Computed values

- LaPt2In3 (P6/mmm): r2SCAN electrons per atom (filled shells, La 5d) 2.0, band centre from the Fermi level (filled shells, La 5d) -2.15 eV, electrons per atom (filled shells, La 4f) 0.2, band centre from the Fermi level (filled shells, La 4f) -1.65 eV, electrons per atom (filled shells, Pt 5d) 9.1, band centre from the Fermi level (filled shells, Pt 5d) -3.11 eV